Computed values

Formula	Space group	Functional	Mean imaginary part of the interband dielectric function from 800 to 2500 nm
orthorhombic AuGe3Sr2	Fmmm	r2SCAN	20
orthorhombic Ba3Rh3Sn	Cmcm	r2SCAN	26
YbAgGa2	Pnma	r2SCAN	30
tetragonal CoCuHf4	P4/mmm	r2SCAN	37
IrNb3S8	C2/m	r2SCAN+rVV10	12
rhombohedral Al4CuGe2La	R-3m	r2SCAN	17
Pd4AgS	C2/c	r2SCAN	31
monoclinic RuSc4Te	P21/m	r2SCAN	32
HfTaCu	P4/nmm	r2SCAN	26
trigonal Nb2Ta4W3	P-3m1	r2SCAN	21
orthorhombic GaIr4Ta3	Pmmm	r2SCAN	25
tetragonal Au3Zr2	P4/nmm	r2SCAN	26
Y2SnSe	R-3m	r2SCAN+rVV10	14
Ba2GeAsP	P21/m	r2SCAN+rVV10	12
tetragonal Ni2Si2Zr	P4/nmm	r2SCAN	27
rhombohedral Ca2LaSi2Zn2	R-3m	r2SCAN+rVV10	22
orthorhombic Ag3Ga8Y3	Immm	r2SCAN	39
orthorhombic MoTi2	Pnma	r2SCAN	52
hexagonal AlInN2Ti4	P-6m2	r2SCAN	28
orthorhombic AlCu2Pd6	Fmmm	r2SCAN	28
monoclinic CuGe3Y3	C2/m	r2SCAN	30
orthorhombic Ag5Ba6Ga	Immm	r2SCAN	23
tetragonal Ga2PdSrZn	I-4m2	r2SCAN	29
Sr2InGa3Al4	P-4m2	r2SCAN	23